DFT results

| formula | system | functional | remark | charge state stable throughout the band gap of InAs [e] |
|---|---|---|---|---|
| In dangling bond (backed by two As and one O) with added H near the interface of HfO2 on In-terminated InAs(001) | 0.2 Å into the InAs from interface 1, the upper cation-terminated (001) face of InAs against HfO2 | HISS | one site in one model; shallow levels aren't counted; a lower structure may be missing | 0.00 |